Computed values

P63/mmc TaS2(0001) on C2/c SrSiO3(10-1) was studied in r²SCAN+rVV10, where its minimum distance across the interface d_min equals 1.68 Å and its interface dipole equals 0.955 eV.
cubic lithium chloride (100)/tetragonal CuBS2(101) was studied in r²SCAN+rVV10 with HSE06 band edges, where its valence band step from CuBS2 to LiCl equals -3.71 eV and its conduction band step from CuBS2 to LiCl equals 1.45 eV.